Computed values

In3GaSe2S2 [R3m, no. 160], ε_biax = +2.4% in the (0001) plane, all other strains zero
functional: r²SCAN+D3(BJ)
ΔE vs. the undeformed cell: 9.454 meV atom⁻¹
average in-plane stress (tensile positive): 2.314 GPa

Sc2InN3 [P-3m1], +3% biaxial strain in the (0001) plane
functional: DFT (PBE)
ΔE vs. the undeformed cell: 26.63 meV atom⁻¹
average in-plane stress (tensile positive): 11.70 GPa